Calculated properties

clean copper (111) surface, ordered monolayer of the carboxylic acid C19H38O2 (R-COOH → RCOO* + ½ H2, R = octadecyl), molecular coverage 4.55 nm⁻², 1 per periodic cell by r²SCAN+rVV10 on rev-vdW-DF2 geometries (remark: not checked against measurements) -> reaction energy per molecule relative to the uncoated surface and gas-phase molecules (negative = favorable) -2.30 eV, substrate workfunction (WF) before SAM deposition 4.94 eV